Calculated properties

cubic Sn3Fe13 (Pm-3m) | PBEsol+DMFT | theoretical band gap 0.00 eV
cubic InNbTi2 (110) (Fm-3m), 9.2 Å thick | HSE06 | theoretical band gap 0.00 eV
rhombohedral NiMnCa3O6 (R-3c), neutral Mn on the Ni site (MnNi), 44 atoms per supercell | r²SCAN-L (remark: not the ground state) | net spin moment of the cell 23 μB | largest spin moment on one atom 4.389 μB
AgAuSc, (110)-oriented slab, ~7 Å thick, outermost Ag replaced by Pd | HISS | work function 3.87 eV
monoclinic ordered Si0.5Ge0.3Sn0.2 (Cm) | PBEsol | energy of formation 0.06 eV/atom
orthorhombic Zn6Zr5Y (001) (Immm), 21.2 Å thick | r2SCAN | density of states within about 0.2 eV of the Fermi level 0.666 states/eV per atom
rhombohedral ordered MgSe0.5Te0.5 (11-20) (R3m), 6.6 Å thick | HSE06 | mean distance to the nearest neighbour 2.577 Å | distance between the film's outermost nuclei 4.900 Å | shortest distance between two atoms 2.492 Å
triclinic SnK2SeTe (P-1), substitutional As impurity at the Se site (AsSe), 1-in-6 replacement | PBEsol (remark: doubtful) | net spin moment of the cell 0.269 μB | largest spin moment on one atom 0.022 μB